* WC-type vanadium(III) nitride: r2SCAN with HSE06's edges Schottky barrier height for electrons φ_Bn at the GaN(10−10) contact, calculated with r2SCAN and HSE06 band-edge positions 1.07 eV, Φ_Bp on GaN(10−10) (r2SCAN, HSE06 band edges) 2.13 eV